{"compound": "Ag solute at the Σ9 (221)[1-10] STGB in fcc Cu", "system": "with 1.3 solute atoms per square nanometre", "method": "r²SCAN", "remark": "this method missed its lab check", "segregation energy from its most stable site in bulk Cu (negative if bound) (most stable site) [eV]": -0.24}